| Crystal | Symmetry | Theory | Isotropic shear modulus [GPa] | Isotropic Young's modulus [GPa] | Isotropic Poisson's ratio | Elastic constant C11 [GPa] | Elastic constant C12 [GPa] | Elastic constant C13 [GPa] |
|---|---|---|---|---|---|---|---|---|
| MnB4 | P21/c | BEEF-vdW | 240 | 555 | 0.159 | 519 | 86.4 | 98.5 |